Calculated properties

Q: What does r2SCAN give for ordered Cs0.4Na0.6H (C2/m, #12) (remark: without LO-TO splitting)?
A: The maximum zone-center phonon frequency (no LO-TO splitting) is 834 cm^-1.

Task: estimate the r2SCAN result for ZrNiSi (P63mc, #186) (using the TiNiSi cell parameters).
Answer: average DOS within approximately ±0.2 eV of the Fermi level 0.225 states/eV per atom, orientationally averaged unscreened plasma frequency 2.036 eV, bare in-plane plasma frequency ωp,ab 2.242 eV, c-axis Drude plasma frequency 1.541 eV, orientation-averaged ρλ product 40.88 10⁻¹⁶ Ω m² and product of resistivity and electron mean free path in the ab plane 38.94 10⁻¹⁶ Ω m²

Task: estimate the PBEsol result for B3Al2As4Sb (R3m, #160).
Answer: mean atomic volume 18.0 Å^3/atom

Task: estimate the vdW-DF-cx result for NbNi2 (Immm) (remark: doubtful: the differences between the cells may be largely numerical noise or rounding; without LO-TO splitting).
Answer: maximum zone-center phonon frequency (no LO-TO splitting) 259 cm^-1

Task: estimate the PET-OMat-S (machine-learned potential) result for TiSn2S4Se2 (P-3m1) (remark: doubtful: it includes the strain energy of another functional's geometry).
Answer: E_f -0.61 eV atom⁻¹

Task: estimate the optB88-vdW result for Hg3Se2Te (Imm2).
Answer: E_f -0.14 eV atom⁻¹

Task: estimate the SevenNet-0 (machine-learned potential) result for AgAlF6 (R-3, #148).
Answer: bulk modulus B 32 GPa

Q: What does HSEsol give for Hf4CO (P2/m, #10)?
A: The calculated bandgap energy is 0.00 eV.

Q: What does PBEsol give for Cs2CdSnCl6 (Fm-3m, #225) (remark: without LO-TO splitting)?
A: The maximum zone-center phonon frequency (no LO-TO splitting) is 267 cm^-1.

Q: What does PBEsol give for CaLaPdAu (Amm2, #38) (using the CaLaPdCu cell parameters)?
A: The calculated bandgap energy is 0.00 eV.

Task: estimate the r2SCAN+D4 result for HgPSeS2 (C2/m) (on the lattice of ZnPSeS2).
Answer: calculated bandgap energy 1.20 eV

Q: What does SevenNet-l3i5+D3(BJ) (machine-learned potential) give for MgBi2Te4 (R-3m, #166) ([0001], [1-100] shear strain component = +3.6%)?
A: The ΔE vs. the undeformed cell is 3.406 meV atom⁻¹ and the σ_shear is 0.984 GPa.